DFT results

## Nb11Pd in P4/mmm, element: Pd
DFT (r2SCAN) results
surface energy γ of the lowest-energy face in its most stable termination: 1.82 J m⁻²
work function Φ for the most stable facet and termination: 4.22 eV
plan-view Pd share of the lowest-surface-energy plane: 96 %

## TlIn2(BO3)3 in P-3c1, no. 165
evGW0 from r2SCAN results
minimum direct band gap (evGW0): 5.08 eV

## Ir5PtBeZnAl4 in Imm2, no. 44
DFT (r2SCAN) results
enthalpy of formation: -0.88 eV per atom

## lanthanum orthotellurate (La2TeO6) in P212121, no. 19
DFT (PBEsol) results
G-modulus: 47 GPa
Young's modulus E: 124 GPa